Computed values

| Compound | Space group | Case | Method | Remark | Minimum optical phonon frequency ω_min at the Γ point (imaginary modes negative) [cm⁻¹] |
|---|---|---|---|---|---|
| LaRhRu | Imma, No. 74 | - | PET-OMat-S (machine-learned potential) | - | 69.78 |
| HgMgP4Sn2 | I-4, No. 82 | under uniaxial strain of +1.6% in the [001] direction | GGA-PBEsol | - | 50.60 |
| Pd2Ti | I4/mmm, No. 139 | - | EAM (force field) | doubtful: it relaxed to a cell whose proportions differ from the given one's by over 8% | 158.0 |
| Ag6AlCd | P-6m2, No. 187 | - | MACE-MPA-0 (machine-learned potential) | - | 39.34 |